1. α-cristobalite SiO2(101) with 4.9 single silanols per nm², band of the Si-O stretch of O bonded to La and Si (the lower in wavenumber of 2 such; one mode per cell) at the reacting site after the step La-O-H* + Hf(NMe2)4 → La-O-Hf(NMe2)3* + HNMe2 (earlier: LaCp3 binds at O-H and loses Cp as CpH, then H2O replaces the grafted group's Cp with OH, releasing CpH (twice)), 1.6 nm² cell: r²SCAN+rVV10 (remark: such values missed their lab check in r2SCAN+rVV10; other bonds also changed, which the equation doesn't show; the product may have lower forms) harm. freq. 996 cm^-1, ν̃_harm with H replaced by ²H 995 cm^-1